r2SCAN predicts that a (1 1 0)-oriented SrCaAg2 surface (P4/mmm, #123) (10.6 Å film) has a surface energy σ of 0.59 J/m^2.

HSE06 predicts that Sb-site Pb in Na2ScSbTe4 (P2/m, #10) (1 in 4) has a substitution energy of -0.05 eV.

OFR2 predicts that a neutral Se interstitial in Pd5Se8 (I-4m2) (26-atom cell) has an electronic DOS in a window of about ±0.4 eV centered on the Fermi energy of 0.440 states/eV per atom.

HSE06 predicts that a thin film exposing the (001) face of HfZrCuSi4 (about 7 Å thick (on the ordered crystal's own axes), with Ag for the outermost Cu) has a workfunction of 4.31 eV.

r2SCAN+SOC gives Al-site Sn (8-fold site) in CoAgAl3 (P3m1, #156) (1 in 18) an electronic DOS in a window of about ±0.4 eV centered on the Fermi energy of 0.275 states/eV per atom.

SevenNet-l3i5 (machine-learned potential) gives a (1 1 0)-oriented Rb2Co2NiS4 surface (Fmmm, #69) (7.3 Å film) a surface energy σ of 0.63 J/m^2.

PBEsol gives a neutral Pd vacancy (site 5 of 5) in VCrPd14 (P4/mmm) (32-atom cell, from the pure elements) (remark: doubtful) a ΔE_f of 1.65 eV.

PET-MAD-S 1.6 (machine-learned potential) predicts that KCl2 (P-1, #2) has a volume per atom of 32.1 A^3/atom.